Simulation summary

We ran HSE12s on Ba2N3Ta(001) (C2/c, no. 15) (thickness t = 13.2 Å) and found that its calculated band-gap energy is 2.8 eV.
We ran DFT-r2SCAN on the (010) surface of Au3In2Bi (Cmcm) (11.5 Å film) and found that its calculated band-gap energy is 0.0 eV.
When pyrite-type GeN2(110) (thickness t = 9.9 Å) is calculated with DFT (LDA), the calculated band-gap energy is 0.0 eV.
When AlCr2(10-10) (P-3m1, no. 164) (thickness t = 14.1 Å) is calculated with MS-PBEl, the calculated band-gap energy is 0.0 eV.